[HSE] EuCuSb in P63/mmc, No. 194: theoretical band gap = 0.00 eV
[r²SCAN] PrLuO3 in Pnma: bulk over shear modulus = 2.08, longitudinal sound speed = 5.56 km/s, transverse sound speed = 3.01 km/s, mean sound speed = 3.36 km/s, Debye temperature = 411 K, minimum lattice thermal conductivity = 1.1 W/(m K)